{"formula": "rhombohedral BaCa₂SeO₆", "sg": "#148", "xc": "HSE", "calculated minimum direct band gap [eV]": 4.978}
{"formula": "orthorhombic KNa₂ZnH₅", "sg": "#71", "case": "-0.5% biaxial strain parallel to (001)", "xc": "B3PW91", "calculated minimum direct band gap [eV]": 3.389}
{"formula": "rhombohedral GaAl₄P₃As₂", "sg": "#160", "xc": "GW (G0W0 from r²SCAN)", "calculated minimum direct band gap [eV]": 2.843}
{"formula": "trigonal In₃Al₃P₅As", "sg": "#156", "xc": "HSE12", "calculated minimum direct band gap [eV]": 1.910}